DFT results

r²SCAN+rVV10 gives Pb₂SnBrF₅ (P4mm, tetragonal) an average volume per atom of 17.7 Å^3/atom.
PBEsol predicts that KOCN (Amm2, orthorhombic) has an average volume per atom of 19.4 Å^3/atom.
r2SCAN gives rocksalt BaS (Fm3̄m, cubic) a m*_DOS,e of 1.09 m_0, an electron effective mass in the lightest direction of 0.45 m_0, an electron effective mass in the heaviest direction of 0.45 m_0, an interband spacing to the next-higher band at the electron band edge of 3.97 eV, a hole density-of-states effective mass of 3.04 m_0 and a hole effective mass in the lightest direction of 0.91 m_0.
HSE06 predicts that Ba(N₃)₂ (C2/m, monoclinic) has a low-frequency dielectric constant of 7.0. Experimentally, Ba(N3)2 (P21/m) has a static permittivity of 7.7.